Simulation summary

Calculations on Zr2InC MAX phase with r²SCAN+rVV10 yield a density of states N(E) averaged over approximately EF ± 0.2 eV of 0.261 states/eV per atom.
Calculations on a Ta2VC3(1 1 0) slab (space group I4/mmm) (6.6 Å film) with DFT (LDA) yield a density of states N(E) averaged over approximately EF ± 0.2 eV of 0.536 states/eV per atom.
With DFT-PBE, we obtain for the (10-10) surface of TiS (space group P63/mmc) (8.3 Å film) a density of states N(E) averaged over approximately EF ± 0.2 eV of 1.119 states/eV per atom.
Calculations on a MnTiAsSb(11-20) slab (space group P3m1) (5.6 Å film) with DFT-PBEsol yield a density of states N(E) averaged over approximately EF ± 0.2 eV of 0.748 states/eV per atom, a spin polarization P close to the Fermi level of 21.92 % and a largest local magnetic moment (spin contribution) of 3.618 μ_B.